DFT results

r²SCAN+rVV10 gives the strontium titanate (110) (Pm3̄m)/gold(III) oxide (110) (Fdd2) interface, lattice match 2 a work of separation of 1.59 J m-2, a shortest interfacial contact distance of 1.90 Å and an interface dipole Δ of -0.216 eV.